Computed values

crystal; case; theory; remark; result
amorphous InGaZnO4 cooled from the melt at 270 K/ps; "O atom (neighbours Zn at 1.92 Å (which has 4 O), Ga at 1.99 Å (5 O), In at 2.05 Å (4 O), Zn at 2.14 Å (5 O); 1.76 Å from the defect) at an O vacancy (charge +2; the missing O was bonded to 2 In and 2 Zn; nearest metals Zn at 1.6 Å, Zn at 1.9 Å, In at 2.5 Å, In at 2.6 Å and Ga at 3.0 Å), spectral broadening 1 eV, measured ZnO peak used as the energy calibration standard"; r²SCAN with a full core hole; "such values missed their lab check; a learned potential made the glass; includes a lasting rearrangement of the glass"; "leading-edge position of the O K-edge XAS at σ_abs = 0.25 Mb 531.78 eV; O K-edge XAS intensity-weighted average energy (IWAE, 528–548 eV) 538.87 eV; E_peak (O K-edge XAS, peak 1 of 3) 533.7 eV; position of the 2nd of 3 oxygen K-edge absorption peaks 540.2 eV; hν at O K-edge XAS peak 3 of 3 542.4 eV"
gas-phase dissociation AlMe2(CF3)⁺ → AlMe2⁺ + CF3; -; ωB97M-V//ωB97X-D3(BJ); not checked against measurements; dissociation energy (T = 0 K) 0.29 eV